Calculated properties

| formula | case | theory | remark | result |
|---|---|---|---|---|
| silanol-terminated SiO<sub>2</sub>(101) in the α-cristobalite structure, α<sub>OH</sub> = 4.9 OH/nm² (single silanols only) | reaction O-GaMe2* + O3 → O-GaMe(OOOMe)* (oxidant's insertion; following O-H* + GaMe3 → O-GaMe2* + CH4; the grafted Ga is bonded to one O and one OH of the surface), 1.63 nm² surface cell | ωB97M-V//r²SCAN+rVV10 | not checked against measurements; a higher saddle may lie on the way; a lower path may exist; one determinant describes ozone poorly; the saddle covers only a later part of the step; the saddle may be that of another motion | E<sub>a</sub> (relative to the path's starting point) 0.03 eV; apparent barrier referenced to separated reactants -0.42 eV |
| Si(111), with one H on each top Si atom | reaction Si-H* + Ta(NMe2)5 → Si-Ta(NMe2)4* + HNMe2 (ligand exchange on a hydrogen-ended surface), 1.15 nm² cell | HSE06-D3(BJ)//r²SCAN+rVV10 with a ωB97M-V cluster correction | not checked against measurements; a higher saddle may lie on the way | barrier height ΔE‡ referenced to the adsorbed reactant state 1.22 eV; E(TS) − E(separated reactants) 0.49 eV; reverse activation barrier from an intermediate 0.64 eV; effective activation barrier E<sub>eff</sub> (maximum height of any state above any preceding state, desorption included) 1.22 eV |